Formula, Case, Functional, Remark, Result
gas-phase conversion of AlH2F to AlH3 via protonolysis by H2 with release of HF, -, ωB97M-V//ωB97X-D3(BJ), -, enthalpy of reaction at 298 K 176.7 kJ/mol; Gibbs free energy of the products relative to the reactants at 100 °C and 1 bar 173.2 kJ/mol; Gibbs free energy of the products relative to the reactants at 200 °C and 1 bar 172.5 kJ/mol; Gibbs free energy of the products relative to the reactants at 300 °C and 1 bar 171.9 kJ/mol; Gibbs free energy of the products relative to the reactants at 400 °C and 1 bar 171.4 kJ/mol
gas-phase conversion of InHCl2 to InH2Cl via protonolysis by H2 with release of HCl, -, r2SCAN-D4//ωB97X-D3(BJ), -, enthalpy of reaction at 298 K 100.7 kJ/mol
the gas-phase ligand exchange Sc(C2H5)Cl2 + Zn(C2H5)2 → Sc(C2H5)2Cl + Zn(C2H5)Cl, -, r2SCAN-D4//ωB97X-D3(BJ), not checked against measurements, enthalpy of reaction at 298 K 61.0 kJ/mol
exchange reaction ScBr3(g) + SiCl(CH3)3(g) → ScBr2Cl(g) + SiBr(CH3)3(g), -, PBE0-D3(BJ)//ωB97X-D3(BJ), not checked against measurements, enthalpy of reaction at 298 K 3.7 kJ/mol
the gas-phase protolysis Ta(CH3)3Cl2 + HI → Ta(CH3)3ClI + HCl, -, PW6B95-D3(BJ)//ωB97X-D3(BJ), the same calculation in ωB97M-V missed its lab check on transition metals' reaction enthalpies, enthalpy of reaction at 298 K 21.5 kJ/mol
the gas-phase protolysis SiCl(CH3)3 + HI → SiClI(CH3)2 + CH4, -, CCSD(T)//ωB97X-D3(BJ), -, enthalpy of reaction at 298 K -82.0 kJ/mol
gas-phase reaction Mo(cyclo[CH2CHCHCHCHCHCH])(CO)2 + Si(NH2)(OSiH3)3 → MoH(NHSi(OSiH3)3)(cyclo[CH2CHCHCHCHCHCH])(CO)2, second reactant: a molecular model of an amino group on oxide; surface modeled: silicon oxynitride, PBE0-D3(BJ)//ωB97X-D3(BJ), "not checked against measurements; a species has a lower, rearranged form; the path may end in a higher isomer of the product", enthalpy of reaction at 298 K -51.3 kJ/mol
gas-phase conversion of Nb(CH3O)2Cl3 to Nb(CH3O)3Cl2 via protonolysis by CH3OH with release of HCl, -, r2SCAN-D4//ωB97X-D3(BJ), the same calculation in ωB97M-V missed its lab check on transition metals' reaction enthalpies, enthalpy of reaction at 298 K -6.8 kJ/mol
reaction WOCl4 + CH3C(O)OH → WO(CH3C(O)O)Cl3 + HCl in the gas phase, -, PW6B95-D3(BJ)//ωB97X-D3(BJ), the same calculation in ωB97M-V missed its lab check on transition metals' reaction enthalpies, enthalpy of reaction at 298 K -15.8 kJ/mol
the gas-phase abstraction SiH(CH3)3 + CH3 → SiH(CH2)(CH3)2 + CH4, -, CCSD(T)//ωB97X-D3(BJ), -, enthalpy of reaction at 298 K -14.0 kJ/mol
the gas-phase protolysis Mo(OH)3F3 + H2O → Mo(OH)4F2 + HF, -, PW6B95-D3(BJ)//ωB97X-D3(BJ), the same calculation in ωB97M-V missed its lab check on transition metals' reaction enthalpies, enthalpy of reaction at 298 K 22.8 kJ/mol
the gas-phase ligand exchange Ru(Me-amd)2(CO)2 + AlCl3 → Ru(Me-amd)Cl(CO)2 + Al(Me-amd)Cl2, "Me-amd: N,N'-dimethylacetamidinate", ωB97M-V//ωB97X-D3(BJ) (ωB97X-V for some structures), not checked against measurements, enthalpy of reaction at 298 K -39.6 kJ/mol; Gibbs free energy of the products relative to the reactants at 100 °C and 1 bar -47.7 kJ/mol; Gibbs free energy of the products relative to the reactants at 200 °C and 1 bar -50.2 kJ/mol; Gibbs free energy of the products relative to the reactants at 300 °C and 1 bar -52.8 kJ/mol; Gibbs free energy of the products relative to the reactants at 400 °C and 1 bar -55.4 kJ/mol
gas-phase silylation reaction Al(CH3)3 + Si2Cl6 → Al(SiCl3)(CH3)2 + SiCl3CH3, -, ωB97M-V//ωB97X-D3(BJ), not checked against measurements, enthalpy of reaction at 298 K -36.6 kJ/mol; Gibbs free energy of the products relative to the reactants at 100 °C and 1 bar -42.9 kJ/mol; Gibbs free energy of the products relative to the reactants at 200 °C and 1 bar -45.0 kJ/mol; Gibbs free energy of the products relative to the reactants at 300 °C and 1 bar -47.2 kJ/mol; Gibbs free energy of the products relative to the reactants at 400 °C and 1 bar -49.4 kJ/mol
the gas-phase ligand exchange InF3 + Al(N(CH3)2)3 → In(N(CH3)2)F2 + Al(N(CH3)2)2F, -, PBE0-D3(BJ)//ωB97X-D3(BJ), not checked against measurements, enthalpy of reaction at 298 K -74.9 kJ/mol
gas-phase conversion of GeH4 to GeH3OCH(CH3)2 via protonolysis by CH3CH(CH3)OH with release of H2, -, r2SCAN-D4//ωB97X-D3(BJ), -, enthalpy of reaction at 298 K -14.9 kJ/mol
"RhH(PF3)3 + HI → RhH2I(PF3)3 (gas phase, oxidative addition)", -, ωB97M-V//ωB97X-D3(BJ), this method missed its lab check on transition metals' reaction enthalpies, enthalpy of reaction at 298 K -110.5 kJ/mol; Gibbs free energy of the products relative to the reactants at 100 °C and 1 bar -46.9 kJ/mol; Gibbs free energy of the products relative to the reactants at 200 °C and 1 bar -29.3 kJ/mol; Gibbs free energy of the products relative to the reactants at 300 °C and 1 bar -11.6 kJ/mol; Gibbs free energy of the products relative to the reactants at 400 °C and 1 bar 6.1 kJ/mol